DFT results

- AgCuAl6 (No. 225): LDA (remark: doubtful) DOS near E_F (about ±0.4 eV) 0.383 states/eV per atom
- Hf2Zr2O (No. 123): BEEF-vdW DOS near E_F (about ±0.4 eV) 0.817 states/eV per atom
- Sc5Ga3 (No. 12), Lu dopant on a Sc site (site 3 of 4), 1 in 20: r²SCAN+SOC DOS near E_F (about ±0.4 eV) 0.791 states/eV per atom
- TaCoNiSi3 (No. 160), Au dopant on a Co site, 1 in 4: r²SCAN+rVV10 (remark: doubtful: the average over energy may be far from the value at the Fermi level itself, and can even change the other way) DOS near E_F (about ±0.4 eV) 0.299 states/eV per atom
- RuRhAlSi (No. 216), neutral antisite Ru on the Al sublattice, 32-atom cell: r2SCAN DOS near E_F (about ±0.4 eV) 0.440 states/eV per atom
- L12 TaCo3 (No. 221), Al dopant on a Ta site, 1 in 8: mBEEF DOS near E_F (about ±0.4 eV) 0.725 states/eV per atom
- MgAg2Ga5 (No. 55): PBEsol DOS near E_F (about ±0.4 eV) 0.344 states/eV per atom
- LaYSeS (No. 160), Sc dopant on an Y site, 1 in 7: r2SCAN DOS near E_F (about ±0.4 eV) 0.447 states/eV per atom
- NiAsS (P213): PBEsol DOS near E_F (about ±0.4 eV) 0.494 states/eV per atom
- Sc2Pt4AlSi3 (No. 115): MS1 DOS near E_F (about ±0.4 eV) 0.493 states/eV per atom
- Zr2IrCo (No. 123): r2SCAN (remark: not the ground state) DOS near E_F (about ±0.4 eV) 0.574 states/eV per atom, electron spin polarization in an energy window around E_F 33.28 %, maximum site-projected spin moment 1.701 μ_B
- La2Pt3SnSi4 (No. 21): r2SCAN DOS near E_F (about ±0.4 eV) 0.283 states/eV per atom